gaseous Co(CO)3(NO)
functional: ωB97M-V//PBE0-D3(BJ)
remark: spin-contaminated
ground-state spin multiplicity: 1

amorphous Al$_2$O$_3$ surface with an OH density of 7.2 nm⁻², MoO2Cl2 adsorbed on a full inhibitor layer of 1-octanethiol (bound by OctSH + OH* → C8H17S* + H2O; 4.5 per nm²), less one molecule per cell,, 1.11 nm² supercell
functional: r²SCAN+rVV10
remark: one patch of a glass that a learned potential made; the slab has a lower form
minimum Mo(molecule)–S(inhibitor) distance: 2.61 Å
precursor Mo height above the top non-hydrogen atom of the undisturbed layer: -6.6 Å
sum of the Bader net atomic charges over the adsorbed molecule: -0.29 e

amorphous In-Ga oxide (In:Ga = 1:1), In atom (bonded to 5 O at 2.07 to 2.32 Å), defect-free, quenched sample 1
functional: r²SCAN with semicore states
remark: such values missed their lab check, which had only other elements; a learned potential made the glass
indium-115 quadrupolar coupling C_Q: 400 MHz

ZrAuGa intermetallic (space group P$\bar{6}$m2), r2SCAN-optimized geometry
functional: r²SCAN + SOC
Sharvin conductance per unit area through the (0001) plane: 0.184 ×10¹⁵ S/m²
Sharvin conductance per unit area through the (10$\bar{1}$0) plane: 0.168 ×10¹⁵ S/m²
Sharvin conductance per unit area through the (11$\bar{2}$0) plane: 0.171 ×10¹⁵ S/m²
Sharvin conductance per unit area through the (10$\bar{1}$1) plane: 0.180 ×10¹⁵ S/m²

the reaction Co(CH3N(CH2)CH2CH2N(CH3)CH3)Cl2* → CoCl2* + CH3N(CH2)CH2CH2N(CH3)CH3* on Si-terminated CoSi2(111)
functional: RPBE//rev-vdW-DF2
remark: this method puts whole depositions too far uphill
reaction energy E$_{rxn}$, non-interacting separate adsorbates: -0.54 eV

dissociative ionization channel e⁻ + InOCl → InO⁺ + Cl + 2e⁻ (gas phase, cation as an ion–neutral complex)
functional: r²SCAN-D4//ωB97X-D3(BJ)
remark: not checked against measurements
thermodynamic threshold energy at 0 K: 12.45 eV

the aqueous cleavage of the Si-N bond of Si(NH2)3-NHSiH3 (a cluster model of silicon nitride) by H3PO4, 3 further explicit waters, etchant at 1 mol/L, associative path
functional: B3LYP-D4/C-PCM
remark: this method missed its lab check; probably overstates the barrier, as another protonated group would leave first; ωB97M-V's Si-N barriers are far below those from measured etch rates
Gibbs free energy increase at 25 °C between the two points that define the ωB97M-V barrier: 41.1 kJ/mol

fluorinated monoclinic HfO2(-111), with 18.3 F per nm², ligand transfer F* + SiCl4 → Cl* + SiFCl3, which hands Cl to a top Hf atom (originally bonded to 5 F and 3 O), 1.31 nm² cell
functional: ωB97M-V//r²SCAN+rVV10
remark: r2SCAN+rVV10 missed its lab check on barriers; the starting site has a lower form; the surface is metastable, as it has a lower form
activation energy from the adsorbed state: 1.10 eV
energy of the transition state relative to the isolated reactants: 0.60 eV
reverse activation energy from the adsorbed products: 0.86 eV

unsupported (111) nanosheet comprising 4 cationic layers of orthorhombic Pca21-Hf$_{0.5}$Zr$_{0.5}$O$_2$, adsorbed OH⁻/H⁺ pairs at 1 per 45 Å² (anion on the positive face, cation on the negative), alternately stacked Hf and Zr planes, polar direction parallel to c
functional: r²SCAN+rVV10
remark: not checked against measurements
⟨M–O⟩ bond length of 2-coordinated O at the negative polar (P⁻) termination: 2.00 Å
⟨q$_{Bader}$⟩ of O bound to 2 cations at the P− face: -1.27 e
⟨M–O⟩ bond length of 3-coordinated O at the negative polar (P⁻) termination: 2.15 Å
⟨q$_{Bader}$⟩ of O bound to 3 cations at the P− face: -1.34 e
⟨M–O⟩ bond length of 4-coordinated O at the negative polar (P⁻) termination: 2.18 Å
⟨q$_{Bader}$⟩ of O bound to 4 cations at the P− face: -1.33 e

the reaction TiCl* + H* → Ti* + HCl* on Al-terminated γ-TiAl(110)
functional: RPBE//rev-vdW-DF2
remark: the top lies below the separated reactants or products
activation barrier from reactants adsorbed at infinite separation: 2.37 eV

β-Si$_3$N$_4$(0001) with surface densities of 6.0 nm⁻² for OH and 6.0 nm⁻² for NH, ordered monolayer of the silanetriol C12H12O3Si (O-H* + R-Si(OH)3 → O-Si(OH)2R* + H2O, R = biphenyl-4-yl)
functional: rev-vdW-DF2
remark: not checked against measurements; the silanes aren't cross-linked; a small difference, which magnifies errors
differential reaction energy per molecule from 2.00 to 4.00 molecules/nm² (negative = favorable): -0.6 eV

pristine iridium (111) substrate, O atom (in MoO2; bonded to Mo, and to Ir of the surface) of the adsorbed product of the step MoO2Cl* → MoO2* + Cl* (earlier: MoO2Cl2 dissociates at its bond to Cl), 0.98 nm⁻² coverage
functional: RPBE ΔSCF on r²SCAN+rVV10 geometries
remark: its lab check passed, but had no case like this; the product may have lower forms
binding energy of the O 1s photoemission line (zero at the Fermi level, calibrated using one measured line): 529.58 eV

N segregated at the Σ3 (111)[1$\bar{1}$0] symmetric tilt grain boundary in fcc Rh, A = 0.75 nm² per solute
functional: DFT-r2SCAN
remark: only its sign was checked against measurements; the host has moments that may be an artifact
change in ideal work of separation per segregant atom, Rice-Wang thermodynamic model, segregant at its most favourable site on either fracture surface (negative if embrittling): -2.21 eV
solute-induced change in work of separation, with the solute at its most stable site on either fracture surface: -0.47 J m-2

Si (space group Fd-3m), Bi on Si's site at the 90° Shockley partial, Burgers vector 1/6⟨112⟩, line along ⟨110⟩, glide plane (111), core structure: glide set, with the double-period reconstruction, one defect per 15.4 Å of line
functional: HSE06 on r²SCAN geometries
remark: the same calculation in r2SCAN missed its lab check
binding energy to the dislocation (positive = attractive) at a Fermi level 0.09 eV above the VBM: 0.46 eV
binding energy to the dislocation (positive = attractive) at a Fermi level 0.97 eV above the VBM: 0.46 eV

amorphous In-Ga-Zn oxide (In:Ga:Zn = 4:2:3), O atom (neighbours Zn at 1.93 Å (which has 4 O), Zn at 1.99 Å (4 O), Zn at 2.00 Å (4 O), In at 2.14 Å (5 O); 2.71 Å from the defect) at interstitial H (charge -1; as H on metal; nearest metals Zn at 1.8 Å, In at 1.9 Å, Zn at 3.0 Å, Zn at 3.1 Å and In at 3.2 Å)
functional: DFT-r2SCAN
remark: such values missed their lab check; a learned potential made the glass; usually not the lowest form at this charge
oxygen-17 quadrupolar coupling C_Q: 1.70 MHz
η$_Q$: 0.65

Si$_{36}$N$_{22}$C$_{28}$H$_{54}$ model of a-SiCN:H at 39 at% H, one triplet O2 molecule, transition-state structure in one cell's limiting constriction, whose centre lies 2.02 Å from the nearest atom of the undistorted network, shortest contact 2.09 Å from guest O to host H
functional: r²SCAN+rVV10
remark: the glass is a bond-switching model; the search can miss sites where the gas takes an electron or reacts
maximum guest harmonic frequency in the frozen-host approximation: 1590 cm^-1
2nd highest harmonic frequency from the guest-only partial Hessian: 200 cm^-1
3rd highest harmonic frequency of the guest (host atoms fixed): 190 cm^-1
4th highest harmonic frequency from the guest-only partial Hessian: 130 cm^-1
5th highest harmonic frequency from the guest-only partial Hessian: 120 cm^-1

gaseous InH2(NH2), name: amidodihydridoindium
functional: PBE0-D3(BJ)//ωB97X-D3(BJ)
remark: not checked against measurements
IP_vert: 9.14 eV
adiabatic IE: 8.47 eV
adiabatic electron affinity EA_ad: 0.36 eV
negative-ion vertical detachment energy: 1.04 eV

short-circuited ZrN(111)/HfO$_2$(001)/ZrN(111) capacitor with a polar Pca2_1 film and N-terminated electrodes, film thickness 8 cation planes, misfit strain taken up by rock-salt ZrN, sharp interfaces, no domain walls, P measured from cubic fluorite
functional: HSE06 band edges on the r²SCAN+rVV10 line-up
remark: this method missed its lab check; the electrode is strained by up to 6.9%; an electrode reconstructed
electron injection barrier at the electrode from which the polarization points away: 3.01 eV
electron barrier Φ$_e$ at the interface with positive bound polarization charge: 4.22 eV
φ$_{Bp}$ at the interface where P points from the electrode into the film: 3.20 eV
Φ$_p$ (P pointing toward the interface): 1.99 eV

reaction [Bi(NH$_3$)$_2$(H$_2$O)$_6$]³⁺ + NH$_3$ ⇌ [Bi(NH$_3$)$_3$(H$_2$O)$_3$]³⁺ + 3 H$_2$O in aqueous solution
functional: r²SCAN-D4/SMD//B3LYP-D4 with no outer waters
remark: the same calculation in ωB97M-V/SMD missed its lab check; the method's mean absolute error on like measurements is 8.8 log units
log10 of the stability constant at 25 °C: 4.5

decomposition CH$_3$F* → CH$_3$* + F* over Si-terminated IrSi(011), indexed with b < a < c
functional: rev-vdW-DF2
remark: not checked against measurements
reaction energy E$_{rxn}$, non-interacting separate adsorbates: -2.65 eV

gaseous IrBr4
functional: ωB97M-V//PBE0-D3(BJ)
remark: a ground state's spin is unsure
ground-state spin multiplicity: 2

rutile TiO$_2$ with 2 Ti replaced by P and 2 O by N in a supercell of 8 formula units, most stable ordering identified (C2), optimized at zero stress, undistorted rutile axes labeled so that a ≤ b
functional: DFT (LDA)
remark: the same calculation in PBEsol on the r2SCAN+rVV10 structure missed its lab check; the rutile cell is partly reconstructed
ε$_∞$,aa: 5.96
b-axis optical permittivity: 5.96
electronic (ion-clamped) permittivity along c: 7.63

clean Si$_{0.5}$Ge$_{0.5}$(001)-(2×1) with a$_{in}$-plane = a_Si (ε = −2.0%), reaction SiH4(g) → SiH3* + H* (dissociative adsorption; SiH3 goes to the Si atom and H to the Ge atom) at the two atoms of one dimer (bare Si and bare Ge), 2.36 nm² surface cell
functional: HSE06-D3(BJ)//r²SCAN+rVV10
remark: not checked against measurements; one random arrangement of the alloy
binding energy before reaction (negative if bound): -0.48 eV
reaction energy from separated reactants to product: -1.95 eV

H substituting for O in an orthorhombic Hf$_{0.5}$Zr$_{0.5}$O$_2$ stack between TiN(111) electrodes with 5.6 nm⁻² excess O, interface 1, 8.0 Å between the site and the outermost electrode plane, in o-phase Hf$_{0.5}$Zr$_{0.5}$O$_2$, nearest neighbours 2 Hf and 1 Zr, 6.3·10¹³ cm⁻²
functional: DFT-HSE06
remark: one site in one model; the defect moves or rebonds away from this site; includes another atom's leaving its site; includes a false magnetism of the electrode; far spins add noise; not checked against measurements
formation energy at the metal gate Fermi level, chemical potentials from H$_2$ and O$_2$ molecules: 4.96 eV

a Si dangling bond (backed by three O) near the interface of SiO2 on Si(001), 3.1 Å into the amorphous SiO2 from interface 1
functional: DFT-HSE06
remark: one site in one model; this method missed its lab check
(+1/0) charge transition level above the Si VBM: 0.26 eV
trap depth below the Si conduction band, +1/0 transition: 0.87 eV
(+1/0) charge transition level above the VBM of amorphous SiO$_2$: 3.91 eV
trap level (+1/0) below E$_C$ of a-SiO$_2$: 3.56 eV

CCHCHCHCCC adsorbed on Al/Ni-terminated NiAl(110)
functional: r²SCAN+rVV10//rev-vdW-DF2
remark: the same calculation in rev-vdW-DF2 missed its lab check
formation energy referenced to gas-phase CH$_4$ and H$_2$: 11.16 eV

methylated amorphous SiO$_2$ with 2.8 × 10¹⁴ Si-CH$_3$/cm² and 1.4 × 10¹⁴ OH/cm² (SiOCH model), reaction O-H* + Ru(EtCp)2 → O-Ru(EtCp)* + EtCpH (Ru(EtCp)2 = bis(ethylcyclopentadienyl)ruthenium) at a full inhibitor layer of pivalic acid (bound by tBuCOOH + OH* → C5H9O2* + H2O; 0.7 per nm²), cell footprint 1.45 nm², gas pressure set to 10 Pa
functional: transition-state theory on HSE06-D3(BJ)//r²SCAN+rVV10
remark: not checked against measurements; one patch of a glass that a learned potential made; the slab may have a lower form; with estimated vibrations
k$_B$ T² d ln k/dT for the reaction from the adsorbed state at 250 °C: 2.62 eV
decadic logarithm of the rate coefficient in s⁻¹ for reaction out of the adsorbed state at 250 °C: -12.0
log10 of the reverse rate constant in s⁻¹ at 250 °C: 7.6
Arrhenius activation energy for desorption of the gaseous product at 250 °C: 1.12 eV
log10 of the desorption rate constant of the gaseous product in s⁻¹ at 250 °C: 8.5
log10 of the reaction probability per surface collision at 250 °C: -23.3

Cu(111)/double-layer graphene coincidence interface containing Mn, substituting on the most open Cu site, one solute atom per 0.66 nm², matched at 12:13 surface cells, rotated by 16.1°, graphene strained by -1.5% and -1.5%
functional: r²SCAN+rVV10
remark: not checked against measurements; an idealized interface, with no sites tried inside the graphene
E$_{seg}$ relative to a substitutional site in bulk Cu (negative if bound): -0.08 eV

reaction TeH(SiH$_3$)(g) → Te(SiH$_3$)(g) + H(g)
functional: CCSD(T)//ωB97X-D3(BJ)
remark: not checked against measurements
bond dissociation energy at 0 K: 2.72 eV

CaPtIn$_2$ intermetallic (space group Cmcm), at the r2SCAN equilibrium geometry, lattice constants ordered a < c < b
functional: PBEsol + Boltzmann transport with a constant mean free path
remark: the same calculation in r2SCAN missed its lab check
low-field ordinary Hall constant at 295 K for a field applied along the a direction (positive if hole-like): -0.484 ×10⁻¹⁰ m³/C
ordinary Hall effect (OHE) coefficient in a weak b-axis magnetic field at 295 K (negative for electrons): 2.35 ×10⁻¹⁰ m³/C
weak-field ordinary Hall constant at 295 K for a c-axis field (positive if hole-like): -1.65 ×10⁻¹⁰ m³/C
low-field ordinary Hall constant at 295 K, averaged over field directions (positive if hole-like): 0.073 ×10⁻¹⁰ m³/C

gaseous SbH2I, name: dihydridoiodoantimony
functional: r²SCAN-D4//ωB97X-D3(BJ)
remark: not checked against measurements; probably a little low, as the bonds to iodine come out too short
vertical electron affinity (VEA): 0.45 eV
negative-ion vertical detachment energy: 2.02 eV

Ga-doped, O-deficient tetragonal Hf$_{0.5}$Zr$_{0.5}$O$_2$ (P42/nmc) with Ga on 6.25% of cation sites and compensating vacancies on 1.56% of O sites, in-plane lattice fixed to the polar phase's (001) plane at -2% biaxial strain, most stable orientation of this phase, one Hf$_{15}$Zr$_{15}$Ga$_2$O$_{63}$ special quasirandom structure
functional: r²SCAN+rVV10
remark: the tetragonal cell is distorted, and is tetragonal only on average
average Bader charge of Ga: 1.99 e
average Bader charge of Hf: 2.72 e
average Bader charge of Zr: 2.69 e
average Bader charge of O: -1.35 e